First-principles data

1. GeVO4(310) surface (I4_1md), 2 O termination above GeV, from the bulk band edges: HSE06 hybrid DFT electron affinity 5.25 eV
2. anti-CdI2-type Ti2O(0001) surface, half a plane of O termination above Ti: r2SCAN meta-GGA tensile surface stress averaged over directions -0.4 N/m
3. Ca5In2N4 (Cmce), (010) surface, ending in Ca over InN: r2SCAN meta-GGA work function 3.04 eV
4. SnBa2 (Pnma), N_Sn defect, in the growth that favours it most: r²SCAN with HSE06 band edges formation energy with Fermi level at valence band top (charge +1) 0.88 eV, formation energy with Fermi level at valence band top (charge 0) 1.11 eV, formation energy with Fermi level at valence band top (charge -1) 1.79 eV